Calculated properties

Compound, Symmetry, Case, Functional, Shear modulus of elasticity [GPa], Modulus of elasticity [GPa]
Y₂CF₂, #164, -, r2SCAN+rVV10, 77, 194
ThUC2, I41/amd, -, DFT-r2SCAN, 67, 174
ThIr2Be2, I4/mmm, no spin, DFT-r2SCAN, 62.9, 165
ThCl₂F₂, #71, -, r2SCAN+rVV10, 18, 46
Mg₂BN₂H, #12, -, DFT-r2SCAN, 14, 38
SnCo₂Sc, #225, -, DFT-r2SCAN, 87, 213
MgZrN2, P4/mmm, -, DFT-r2SCAN, 160, 385
rutile chromium dioxide, #136, -, r2SCAN+U, 118, 306
CsInBiSb, C2/m, -, r2SCAN+rVV10, 14, 34
AlCrB₂O₆, #148, -, r2SCAN+U, 139.7, 346
Al₄IrEuSi₂, #123, -, DFT-PBE, 50, 128
Re₂La₃N₆, #139, -, DFT-r2SCAN, 103.1, 265
KNaLi2O2, P4/nmm, -, DFT-r2SCAN, 33, 79
RbK3Pd2C4, P3m1, -, r2SCAN+rVV10, 16, 42
CoYH₆, #166, -, DFT-r2SCAN, 56, 139
VTi₄S₅, #187, -, DFT-r2SCAN, 102, 242
OsCoReB₂, #44, -, DFT-r2SCAN, 143, 381
In₅Au₈Dy₃, #221, -, DFT-PBE, 13.7, 39
SnCuTa₂As₄, #121, without spin polarization, DFT-r2SCAN, 11, 30
LuGd₂H₃S₃, #187, -, DFT-r2SCAN, 73, 174
P₈Cl, #12, -, r2SCAN+rVV10, 18, 44
InAuMg, #216, -, DFT-r2SCAN, 23, 62
LiMgF3, R3c, -, DFT-r2SCAN, 50, 125
BeCuMg, #74, -, DFT-r2SCAN, 75, 180
Be₄MoNbC₄, #194, -, DFT-r2SCAN, 237, 547
CoNiAl6, Pmc21, -, DFT-r2SCAN, 66, 168
potassium zinc pyrophosphate, #136, -, r2SCAN+rVV10, 29, 75
BaPbAu2Se4, I222, -, r2SCAN+rVV10, 9, 25
WNi2Ir2, C2/m, -, DFT-r2SCAN, 129, 339
thulium vanadate, #88, -, DFT-PBE, 61, 160
Pb₉C₃₆ClF₁₇, #1, -, r2SCAN+rVV10, 49, 122
AgCsTe, #194, -, r2SCAN+rVV10, 15.6, 39.4